DFT results

amorphous InGaO_x (In/Ga = 2/1), O atom (bonded to 1 In and 2 Ga; to 2 In and 2 Ga without the defect; 2.64 Å from the defect) at an O vacancy holding two H (charge +2; as one H on metal and a hydroxyl; the missing O was bonded to 1 In and 2 Ga; nearest metals Ga at 1.8 Å, Ga at 2.0 Å, In at 2.6 Å, In at 3.3 Å and In at 3.3 Å)
functional: LAK on r²SCAN geometries
remark: such values missed their lab check; a learned potential made the glass; includes a lasting rearrangement of the glass
¹⁷O quadrupolar coupling constant C_Q: 3.94 MHz

amorphous GaZnO_x (Ga/Zn = 1/2), O atom (bonded to 1 Ga and 2 Zn at 1.83 to 1.99 Å), pristine, quenched model 7
functional: LAK on r²SCAN geometries
remark: such values missed their lab check; a learned potential made the glass
¹⁷O quadrupolar coupling constant C_Q: 3.60 MHz

amorphous In-Ga oxide (In:Ga = 3:1), O atom (bonded to 1 In and 2 Ga; 3.72 Å from the defect) at an O vacancy holding one H (charge +1; as H on metal; the missing O was bonded to 4 In; nearest metals In at 2.0 Å, In at 2.2 Å, In at 2.4 Å, In at 2.6 Å and In at 3.3 Å)
functional: HSE06 on r²SCAN geometries
remark: such values missed their lab check; a learned potential made the glass
¹⁷O quadrupolar coupling constant C_Q: 2.77 MHz

amorphous In-Zn oxide (In:Zn = 1:2), O atom (bonded to 1 In and 3 Zn at 1.97 to 2.05 Å), defect-free, quenched sample 5
functional: r²SCAN with semicore states
remark: such values missed their lab check; a learned potential made the glass
¹⁷O quadrupolar coupling constant C_Q: -3.14 MHz